Task: estimate the DFT-HSE06 result for Cs₂ZrAs₂O₆ (P3̄m1, trigonal).
Answer: calculated least direct gap 4.55 eV

Task: estimate the DFT-HSE06 result for WFeSi (F4̄3m, cubic).
Answer: calculated least direct gap 1.44 eV